First-principles data

TiRu₂P₂ in I4/mmm, #139 was studied in r2SCAN meta-GGA, where its calculated bandgap equals 0.0 eV.
Within HSEsol, Sr₂CaB₂O₆ in C2/m, #12 is found to have a calculated bandgap of 5.5 eV.
Ga₅AlP₆ in P3m1, #156 was studied in DD-RSH-CAM, where its calculated bandgap equals 2.3 eV.
Ta₄W in R3̄m, #166 (keeping the V₄W lattice) was studied in HSE06 hybrid DFT, where its calculated bandgap equals 0.0 eV.
Al₇PSb₆ in I4̄m2, #119 was studied in PBEsol+D3, where its calculated bandgap equals 0.8 eV.
Within HSE06 hybrid DFT, Al7P2As3Sb2 in R3m is found to have a calculated bandgap of 1.0 eV.
Within HSE06 hybrid DFT, TiVW₂N₄ in Amm2, #38 is found to have a calculated bandgap of 0.0 eV.
Li₂MgZrSe₄ in P2/m, #10 was studied in HSE06 hybrid DFT, where its calculated bandgap equals 1.3 eV.